We ran r²SCAN on Si in Fd-3m (in uniaxial strain normal to (100), lateral lattice held) and found that its true stress σ at a tensile strain of 1.2% is 2.00 GPa, its true stress σ at a tensile strain of 3% is 4.92 GPa, its true stress σ at a tensile strain of 6% is 9.51 GPa, its true stress σ at a tensile strain of 9% is 13.8 GPa, its true stress σ at a tensile strain of 12% is 17.6 GPa and its true stress σ at a tensile strain of 15% is 21.1 GPa.